Simulation summary

Within r2SCAN+rVV10, Mn$_{3}$MgSe$_{4}$ (space group Pmn2$_{1}$, no. 31) is found to have a one-dimensional rms displacement of Mg atoms at 298 K of 0.135 Å, a one-dimensional rms displacement of Mn atoms at 298 K of 0.134 Å and a one-dimensional rms displacement of Se atoms at 298 K of 0.125 Å.
Within DFT-r2SCAN, Ir$_{3}$Hf$_{2}$Ca (space group P4/mmm, no. 123) is found to have a bulk modulus K of 141 GPa.